First-principles data

## the reaction H2O* → OH* + H* on Ir(211) precovered with 1.6 acac per nm², 1.82 nm² cell, acac: acetylacetonate
optB88-vdW//rev-vdW-DF2 results
remark: the same calculation in rev-vdW-DF2 missed its lab check on clean surfaces' barriers; the layer has a lower arrangement that the search missed; counts from the reactant's rearranged layer; the top may be too high, as its layer is in a higher form than the reactant's; the search may have missed a lower arrangement of the layer
reverse barrier referenced to the products adsorbed separately: 1.28 eV

## Cl transfer to the surface (SiHCl₃* → SiHCl₂* + Cl*) on the Si-terminated CoSi₂(111) slab with a preadsorbed Co layer of 5.4 atoms nm⁻², 1.12 nm² cell
r²SCAN+rVV10//rev-vdW-DF2 results
remark: the same calculation in rev-vdW-DF2 missed its lab check on clean surfaces' barriers; may include the slab's own magnetism; the program warned about an electronic state; DFT didn't follow the whole path
reverse barrier referenced to the products adsorbed separately: 2.06 eV
transition-state level on the energy profile, with the gas-phase reactant as zero: -0.63 eV

## reaction Si3H8* → SiH3SiH2SiH2* + H* on Si-terminated PtSi(011) (axes b < a < c) precovered with 3.8 CH3 per nm², 1.58 nm² cell
RPBE//rev-vdW-DF2 results
reverse barrier referenced to the products adsorbed separately: 1.95 eV
coverage-induced shift of the transition-state energy from its clean-surface value, both relative to the gas phase: 0.33 eV

## SiH₃Cl* → SiH₂Cl* + H* on a RuSi(110) slab (CsCl type, Ru/Si-terminated) with a preadsorbed Cl coverage of 7.2 nm⁻², 0.97 nm² cell
rev-vdW-DF2 results
remark: this method missed its lab check on clean surfaces' barriers; the surface itself rearranges; the layer rearranges into a higher form than its reference, and a lower one may exist
reverse barrier referenced to the products adsorbed separately: 0.33 eV
transition-state level on the energy profile, with the gas-phase reactant as zero: -0.55 eV
coverage-induced shift of the transition-state energy from its clean-surface value, both relative to the gas phase: 0.80 eV

## HCHO(ads) → HCO(ads) + H(ads) on Ru(0001) with 0.6 nm⁻² of preadsorbed para-cymene, 1.59 nm² cell, cymene: p-cymene
rev-vdW-DF2 results
remark: this method missed its lab check on clean surfaces' barriers; an adsorbed state may be short-lived
reverse barrier referenced to the products adsorbed separately: 0.39 eV

## surface reaction SiH₄_ads → SiH₃_ads + H_ads on Rh(111) with 11.9 × 10¹⁴ cm⁻² of preadsorbed F, 1.01 nm² cell
r²SCAN+rVV10//rev-vdW-DF2 results
remark: the same calculation in rev-vdW-DF2 missed its lab check on clean surfaces' barriers; an adsorbed state may be short-lived; the slab's lower magnetic state isn't used; the top lies below the separated reactants or products
reverse barrier referenced to the products adsorbed separately: -0.27 eV

## the reaction SiH2Cl2* → SiH2Cl* + Cl* on Si-terminated IrSi(011) (axes b < a < c) precovered with 4.4 PF3 per nm², 1.57 nm² cell
RPBE//rev-vdW-DF2 results
reverse barrier referenced to the products adsorbed separately: 1.27 eV
transition-state level on the energy profile, with the gas-phase reactant as zero: 2.17 eV

## elementary step AlI* → Al* + I* on the mixed Al/Co-terminated CoAl(110) surface bearing 5.5 pre-adsorbed P per nm², 0.91 nm² cell
r²SCAN+rVV10//rev-vdW-DF2 results
remark: the same calculation in rev-vdW-DF2 missed its lab check on clean surfaces' barriers; the energy of spin polarization is rev-vdW-DF2's; the slab's lower magnetic state isn't used
reverse barrier referenced to the products adsorbed separately: 0.46 eV

## reaction Si3H8* → SiH3SiH2* + SiH3* on Si-terminated tetragonal MoSi2(112) precovered with 3.6 (Cp) per nm², 1.65 nm² cell
rev-vdW-DF2 results
remark: this method missed its lab check on clean surfaces' barriers; the layer rearranges into a higher form than its reference, and a lower one may exist; the barrier may be too high, as the path starts above the reactants' lowest state; the search may have missed a lower arrangement of the layer
reverse barrier referenced to the products adsorbed separately: 1.53 eV

## the reaction Al(CH3)3* → Al(CH3)2* + CH3* on Al-terminated RuAl(100) precovered with 2.5 acac per nm², 1.61 nm² cell, acac: acetylacetonate
RPBE//rev-vdW-DF2 results
reverse barrier referenced to the products adsorbed separately: 1.31 eV